Crystal, Case, Method, Remark, Orientationally averaged ε∞
charge-compensated W-doped monoclinic Hf₀.₅Zr₀.₅O₂ (P21/c) with W on 6.25% of the metal sites and metal vacancies on 3.12% of the metal sites, "stress-free, one quasi-random Zr15Hf14W2O64 cell", GGA-PBEsol, not checked against measurements, 5.25
monoclinic P21/c Hf₀.₅Zr₀.₅O₂ with 3.12% cation-site Zn doping and 1.56% of O sites vacant for charge compensation, "stress-free, one quasi-random Zr16Hf15ZnO63 cell", HSE06 hybrid DFT, not checked against measurements, 4.35
"(Ga, P) co-doped monoclinic HfO₂ (P21/c) with 9.38% Ga and 9.38% P on the cation sites", "stress-free, one quasi-random Hf26Ga3P3O64 cell", DFT-LDA, not checked against measurements, 4.71
polar orthorhombic (Pca21) ZrO2 with Al on 9.38% of the cation sites and V on 9.38% of the cation sites, "stress-free, one quasi-random Zr26Al3V3O64 cell", r2SCAN meta-GGA, not checked against measurements; the polar phase is strongly distorted, 5.10
monoclinic P21/c HfO₂ with 18.8% cation-site Cr doping and 4.69% of O sites vacant for charge compensation, "stress-free, one quasi-random Hf26Cr6O61 cell", GGA-PBEsol, not checked against measurements, 5.34
"P42/nmc-phase ZrO₂ whose cation sites are 18.8% Er and whose O sites are 4.69% vacant, the vacancies compensating the dopant", "stress-free, one quasi-random Zr26Er6O61 cell", GGA-PBEsol, "not checked against measurements; the tetragonal cell is distorted, and is tetragonal only on average; nearer to cubic than to tetragonal", 5.32
"P42/nmc-phase ZrO₂ whose cation sites are 6.25% In and whose O sites are 1.56% vacant, the vacancies compensating the dopant", "stress-free, one quasi-random Zr30In2O63 cell", r2SCAN meta-GGA, not checked against measurements, 5.03
tetragonal (P42/nmc) Hf0.5Zr0.5O2 with Cd on 3.12% of the cation sites and compensating vacancies on 1.56% of the O sites, "stress-free, one quasi-random Zr16Hf15CdO63 cell", GGA-PBEsol, not checked against measurements, 5.36
P21/c-Hf₀.₅Zr₀.₅O₂, "stress-free, one quasi-random Hf16Zr16O64 cell", r2SCAN meta-GGA, not checked against measurements, 4.70
"P42/nmc-phase HfO₂ whose cation sites are 12.5% Y and whose O sites are 3.12% vacant, the vacancies compensating the dopant", "clamped to the polar phase's (111) plane at +2% biaxial strain, in its own lowest orientation, one quasi-random Hf28Y4O62 cell", r2SCAN meta-GGA, "not checked against measurements; the tetragonal cell is distorted, and is tetragonal only on average", 4.58
monoclinic P21/c HfO₂ with 6.25% cation-site Co doping and 3.12% of O sites vacant for charge compensation, "stress-free, one quasi-random Hf30Co2O62 cell", r2SCAN meta-GGA, not checked against measurements, 4.52
tetragonal HfO₂ in P42/nmc with Mo at 12.5% of the cation sites and cation vacancies at 6.25% of the cation sites for charge neutrality, "stress-free, one quasi-random Hf26Mo4O64 cell", r²SCAN+rVV10, "not checked against measurements; the tetragonal cell is distorted, and is tetragonal only on average", 4.99